single Ru adatom on the Cu(111) surface alloy with 25 at.% Pd in the outermost layer
functional: r2SCAN+rVV10
remark: the added element's arrangement is assumed
nearest-neighbor Cu distance at the lowest-energy site: 2.40 Å
height h at the preferred adsorption site, above the top atom of the clean surface: 1.76 Å
net atomic charge from Bader analysis at the most stable site: 0.16 e
magnitude of the adatom's Hirshfeld magnetic moment (spin only) at the lowest-energy site: 2.63 Bohr magnetons